Computed values

We ran HSE06 on the (512) surface of Ba6Te2Se3S (C2/m) (ending in Ba2TeSe (out of Ba6Te2Se3S) over Ba4TeSe2S (out of Ba6Te2Se3S) and Ba6Te2Se3S, from the bulk band edges) and found that its CBM depth below vacuum is 2.41 eV. When tetragonal copper indium gallium selenide Cu2InGaSe4 (0 0 1) (I-42m) (top layer a half layer of Cu, then 2 Se, from the bulk band edges) is calculated with HSE06, the CBM depth below vacuum is 4.40 eV. When cubic tribarium diphosphide (1 1 1) (Ia-3) (top layer 3 Ba, then 3 Ba and 3 Ba, from the bulk band edges) is calculated with r²SCAN+rVV10, the CBM depth below vacuum is 1.29 eV. When double perovskite barium magnesium tungstate (1 1 1) (top layer a half layer of Mg, then BaO3, from the bulk band edges) is calculated with HSE06, the CBM depth below vacuum is 0.53 eV. We ran r²SCAN+rVV10 on the (100) surface of Sb2AsS2 (C2/m) (ending in Sb over S and AsS, from the bulk band edges) and found that its CBM depth below vacuum is 3.78 eV. When trigonal GeSiO4 (01-12) (P3121) (top layer O, then O, from the bulk band edges) is calculated with r²SCAN, the CBM depth below vacuum is 3.20 eV. We ran r²SCAN on the (100) surface of SiO2 (I-43m) (ending in half a plane of O over Si, from the bulk band edges) and found that its CBM depth below vacuum is 4.10 eV. Measurements on SiO2 (amorphous) find an electron affinity of 0.9 eV (298 K). When cubic cadmium zinc sulfide CdZn3S4 (2 1 0) (P-43m) (top layer a half layer of Zn, then S, Zn (out of CdZn) and S, from the bulk band edges) is calculated with r²SCAN, the CBM depth below vacuum is 3.74 eV. We ran r²SCAN on monoclinic strontium iridium oxide SrIrO4 (0 0 1) (C2/c) (top layer O, then O and SrIr, from the bulk band edges) and found that its CBM depth below vacuum is 5.22 eV. When monoclinic scandium gallium oxide ScGaO3 (1 0 0) (C2/c) (top layer Ga, then O, from the bulk band edges) is calculated with HSE06, the CBM depth below vacuum is 3.47 eV. When cubic mercury(II) fluoride (1 1 1) (Fm-3m) (top layer F, then Hg, from the bulk band edges) is calculated with r²SCAN, the CBM depth below vacuum is 6.86 eV. We ran HSE06 on cubic magnesium hafnium sulfide Mg6HfS8 (2 1 0) (Fm-3m) (top layer Mg4S4, then Mg2HfS4, from the bulk band edges) and found that its CBM depth below vacuum is 2.82 eV. When monoclinic Ni3Mo2O11Te (0 0 1) (C2/m) (top layer 2 O, then O, from the bulk band edges) is calculated with r²SCAN+U, the CBM depth below vacuum is 4.83 eV. When cubic magnesium nickel oxide Mg3NiO4 (1 0 0) (Pm-3m) (top layer Mg2O2, then MgNiO2, from the bulk band edges) is calculated with HSE06, the CBM depth below vacuum is 0.58 eV. When the (0001) surface of Cr2SeS3 (P3m1) (ending in S over Cr, S and Se, from the bulk band edges) is calculated with r²SCAN+rVV10, the CBM depth below vacuum is 5.74 eV. We ran r²SCAN+U on the (1 0 0) surface of jacobsite (Mn ferrite) (top layer a half layer of Mn, then 2 O, from the bulk band edges) and found that its CBM depth below vacuum is 3.99 eV. When β-ammonium lithium sulfate (1 1 0) (Pna21) (top layer O, then 2 H, from the bulk band edges) is calculated with r²SCAN, the CBM depth below vacuum is 0.85 eV. When the (1 0 0) surface of cubic LaNiBi intermetallic (F-43m) (top layer Ni, then LaBi, from the bulk band edges) is calculated with HSE06, the CBM depth below vacuum is 3.30 eV. We ran HSE06 on tetragonal Cd4TeSeS2 (0 0 1) (I-42m) (top layer a half layer of Cd, then TeSe, from the bulk band edges) and found that its CBM depth below vacuum is 4.17 eV. We ran HSE06 on monoclinic BWO (2 0 -1) (C2/m) (top layer 2 O, then O, from the bulk band edges) and found that its CBM depth below vacuum is 4.11 eV. When the (001) surface of Mg2Co3O8 (P-1) (ending in Mg over 4 O, from the bulk band edges) is calculated with HSE06, the CBM depth below vacuum is 5.14 eV. When the (01-18) surface of Ge3As2Se6 (R-3m) (ending in Se over As, from the bulk band edges) is calculated with HSE06, the CBM depth below vacuum is 4.05 eV. We ran HSE06 on tetragonal Bi2OS2 (1 0 1) (P4/nmm) (top layer BiS, then O, from the bulk band edges) and found that its CBM depth below vacuum is 4.01 eV. We ran HSE06 on orthorhombic lanthanum zirconium oxide (1 0 0) (Cmc21) (top layer La2Zr2O7, then La2Zr2O7, from the bulk band edges) and found that its CBM depth below vacuum is 0.73 eV.